Computed values

| crystal | symmetry | method | result |
|---|---|---|---|
| YVMnSi2 | I-4m2 | r²SCAN | magnetic moment per atom 0.2 Bohr magnetons per atom |
| KOCN | R3m | r²SCAN shifted to the HSE06 gap | ordinary refractive index at 589 nm 1.37; refractive index for 589 nm light polarised parallel to the c-axis 1.72 |
| ZrMn6Ge5Sb | P-6m2 | r²SCAN | ΔHf -0.2 eV/atom |
| NaIn2AlCl6 | P-3m1 | r²SCAN+rVV10 | splitting of the top two valence bands 0.00 eV |